| crystal | system | method | remark | piezoelectric charge constant d33,f of a clamped film, perpendicular to the film plane [pm/V] |
|---|---|---|---|---|
| yttrium-doped wurtzite GaN (33.3% of cation sites) | (0001) film at -3% biaxial strain, one quasi-random Ga32Y16N48 cell, single domain | PBEsol | the same calculation in r2SCAN+rVV10 missed its lab check | 3.95 |
| polar orthorhombic (Pca21) Hf0.5Zr0.5O2 with La on 6.25% of the cation sites and compensating vacancies on 1.56% of the O sites | (111) film at 0% biaxial strain, one quasi-random Hf15Zr15La2O63 cell, single domain, axis 1 the long one and 3 along the polarization as counted from fluorite | PBEsol | not checked against measurements | -3.22 |
| magnesium-doped wurtzite ZnO (66.7% of cation sites) | (0001) film at 0% biaxial strain, one quasi-random Mg32Zn16O48 cell, single domain | PBEsol | the same calculation in r2SCAN+rVV10 missed its lab check | 10.29 |
| wurtzite GaN co-doped with Mg (16.7% of cation sites) and Zr (16.7% of cation sites) | (0001) film at -2% biaxial strain, one quasi-random Ga32Mg8Zr8N48 cell, single domain | LDA | the same calculation in r2SCAN+rVV10 missed its lab check | 4.78 |